Task: estimate the PBEsol result for diffusion of Cl atoms along the Σ5 (310) symmetric tilt grain boundary ([001] tilt axis) in bcc W (remark: the same calculation in r2SCAN missed its lab check).
Answer: segregation energy from the W lattice interior, most stable bulk site as reference (negative = stable segregation) -1.87 eV